Simulation summary

crystal, case, functional, remark, log10 k_HPL at 100 °C (k in cm³/molecule/s), log10 k_HPL at 200 °C (k in cm³/molecule/s), log10 k_HPL at 300 °C (k in cm³/molecule/s), log10 k_HPL at 400 °C (k in cm³/molecule/s)
gas-phase reaction WF6 + cyclo[NHSiH2NHSiH2] → W(NHSiH2NHSiH2F)F5, second reactant: a molecular model of a silazane ring of two Si; surface modeled: silicon nitride, transition-state theory with Eckart tunneling on PW6B95-D3(BJ)//ωB97X-D3(BJ), "not checked against measurements; a structure keeps a stray imaginary mode; overstated, as the saddle lies below the reactants", -14.8, -14.9, -14.9, -15.0
gas-phase reaction Si(CH3)3(N(CH3)2) + Si(CH3)(OSiH3)3 → Si(CH3)4 + Si(OSiH3)3(N(CH3)2), second reactant: a molecular model of a methyl; surface modeled: a low-k organosilicate, transition-state theory with Eckart tunneling on PBE0-D3(BJ)//ωB97X-D3(BJ), not checked against measurements, -50.1, -43.4, -39.0, -35.8
gas-phase ligand exchange WH2Cp2 + Al(CH3)2Cl → WHCp2Cl + AlH(CH3)2, -, transition-state theory with Eckart tunneling on PW6B95-D3(BJ)//ωB97X-D3(BJ), not checked against measurements, -28.7, -26.0, -24.1, -22.8
gas-phase oxidative addition of Si2H6 to Co(CO)3 to form Co(SiH3)2(CO)3, -, transition-state theory with Eckart tunneling on r2SCAN-D4//ωB97X-D3(BJ), "the same calculation in ωB97M-V missed its lab check on rates; overstated, as the saddle lies below the reactants; may be far slower at low pressure", -9.5, -9.8, -10.4, -10.9
MoO2Br2 + SiH2Cl2 → MoO2BrCl + SiH2BrCl (gas-phase ligand exchange), -, transition-state theory with Eckart tunneling on ωB97M-V//ωB97X-D3(BJ), not checked against measurements, -30.1, -26.9, -24.8, -23.3
Al(CH3)3 + HCOOH → Al(HCOO)(CH3)2 + CH4 (gas-phase protonolysis), -, transition-state theory with Eckart tunneling on ωB97M-V//ωB97X-D3(BJ), "this method missed its lab check on rates; in ωB97M-V at 300 °C it's limited by collisions, so only an upper bound; overstated, as the saddle lies below the reactants", -9.4, -9.3, -9.3, -9.5
Ir(acac)(CO)2 + HI → IrH(acac)I(CO)2 (gas-phase oxidative addition), acac: acetylacetonate, transition-state theory with Eckart tunneling on ωB97M-V//ωB97X-D3(BJ), this method missed its lab check on rates; may be far slower at low pressure, -18.2, -17.2, -16.6, -16.1
the gas-phase oxidative addition Ru(C2H5)Cp(CO) + SiH2Cl2 → Ru(SiH2Cl)(C2H5)CpCl(CO), -, transition-state theory with Eckart tunneling on PBE0-D3(BJ)//ωB97X-D3(BJ), "the same calculation in ωB97M-V missed its lab check on rates; part of the path wasn't followed, so the barrier may be higher; may be far slower at low pressure", -17.4, -17.0, -16.8, -16.5
gas-phase ligand exchange Pt(CH3)2(cod) + AlCl3 → Pt(CH3)(cod)Cl + Al(CH3)Cl2, "cod: 1,5-cyclooctadiene", transition-state theory with Eckart tunneling on r2SCAN-D4//ωB97X-D3(BJ), "not checked against measurements; part of the path wasn't followed, so the barrier may be higher; overstated, as the saddle lies below the reactants", -10.8, -10.5, -10.9, -11.6
addition MoO2Br2(g) + SiH4(g) → MoH(O)(SiH3O)Br2(g), -, transition-state theory with Eckart tunneling on CCSD(T)//ωB97X-D3(BJ), "not checked against measurements; may be far slower at low pressure; its basis overbinds saddles with such heavy atoms, so the barrier is probably too low", -26.5, -23.7, -21.8, -20.5
gas-phase silylation Ru(CH3)Cp(CO)2 + SiH4 → Ru(SiH3)Cp(CO)2 + CH4, -, transition-state theory with Eckart tunneling on ωB97M-V//ωB97X-D3(BJ), "not checked against measurements; part of the path wasn't followed, so the barrier may be higher", -35.2, -30.5, -27.4, -25.1
homogeneous gas-phase Ta((CH3)3CN)(N(CH3)2)3 + CH3OH reaction producing Ta((CH3)3CNH)(N(CH3)2)3(CH3O), -, transition-state theory with Eckart tunneling on PW6B95-D3(BJ)//ωB97X-D3(BJ), not checked against measurements; may be far slower at low pressure, -16.1, -15.8, -15.6, -15.4